Simulation summary

| formula | symmetry | functional | surface energy [J/m²] |
|---|---|---|---|
| BeIr2Fe(331) surface | #225 | r²SCAN | 3.0 |
| ordered Ba0.25Sr0.75AgBi(20-1) surface | #12 | r2SCAN+rVV10 | 0.7 |
| Co8Mn4TiSi3(211) surface | #221 | r²SCAN | 2.7 |
| CrMn2TeS2(021) surface | #72 | r²SCAN | 0.4 |
| BeCo2(103) surface | #139 | r²SCAN | 2.6 |
| Rh5NiCa2B2(311) surface | #127 | PBEsol | 1.7 |
| GaCr4LiC2(100) surface | #51 | r²SCAN | 1.5 |
| Tb2OI2(11-26) surface | #166 | r2SCAN+rVV10 | 0.3 |
| ScSmS2(10-14) surface | #166 | r²SCAN | 0.6 |
| Cu4SrAs2(11-20) surface | #166 | r²SCAN | 0.8 |
| ordered Mg0.75Zn0.25O(210) surface | #221 | r²SCAN | 1.7 |
| RuFeMn2O6(0001) surface | #148 | r2SCAN+U | 0.9 |